According to r²SCAN, the (100) facet of calcium platinum oxide Ca2PtO4 [Pbam] (O-terminated, with O and Ca beneath) has a filled surface states above valence top of 0.49 eV, an empty surface states below conduction bottom of 0.17 eV and a tensile surface stress averaged over directions of -0.7 N/m.

According to r²SCAN, the (001) facet of AlF3 (aluminium trifluoride) [Cmcm] (terminated by a half layer of F, with F and Al beneath) has a filled surface states above valence top of 2.45 eV, an empty surface states below conduction bottom of 0.26 eV and a tensile surface stress averaged over directions of 0.7 N/m.

At the r²SCAN level, the (10-11) facet of indium tungsten oxide In6WO12 [R-3] (InO2-terminated, with In beneath) shows a filled surface states above valence top of 0.58 eV and a tensile surface stress averaged over directions of -1.1 N/m.

At the r²SCAN level, a Ba3O2S(10-11) slab [P-3m1] (terminated by a half layer of S, with Ba beneath) shows a filled surface states above valence top of 0.27 eV and a tensile surface stress averaged over directions of 1.0 N/m.